DFT results

Within r²SCAN+U, W2O5 [Cmmm] is found to have a plasma frequency of 3.50 eV, a rms Fermi velocity of 7.48 ×10⁵ m/s, a resistivity times mean free path of 32.0 ×10⁻¹⁶ Ω m², a lowest plasma frequency of 0.67 eV, a highest plasma frequency of 5.62 eV and a resistivity times mean free path along best axis of 13.0 ×10⁻¹⁶ Ω m².